DFT results

Q: What does GGA-PBEsol give for a (100) slab of tetragonal Ag3AsS4 in I-42m (5.6 Å thick layer)?
A: The ionization potential is 5.77 eV.

Task: estimate the r2SCAN meta-GGA result for a (100) slab of tetragonal Ag2CdSiTe4 in I-42m (6.3 Å thick layer).
Answer: ionization potential 5.33 eV

Q: What does HSEsol give for a (11-20) slab of trigonal GeSi5C2 in P3m1 (8.4 Å thick layer) (remark: doubtful: this k-mesh is coarse for a metal)?
A: The ionization potential is 4.82 eV.

Q: What does r2SCAN+rVV10 give for the (010) surface of K2PbSn2Se4 in C2/m (4.2 Å film)?
A: The ionization potential is 4.86 eV.

Task: estimate the vdW-DF2 result for a (010) slab of orthorhombic CsC in Pnma (7.4 Å thick layer) (remark: doubtful: the cells may differ in a second way, such as a distortion that only some of them made, so their differences needn't come from the stated change).
Answer: ionization potential 3.34 eV

Q: What does GGA-PBEsol give for the (11-20) surface of In2Ga3AsSb4 in R3m (6.6 Å film)?
A: The ionization potential is 4.68 eV.

Q: What does HSE06 hybrid DFT give for a (010) slab of orthorhombic CdHg2S2Se in Cmc2_1 (7.3 Å thick layer)?
A: The ionization potential is 6.13 eV.

Task: estimate the DFT-LDA result for the (100) surface of Ag2ZnSiO4 in I-4 (9.9 Å film).
Answer: ionization potential 6.38 eV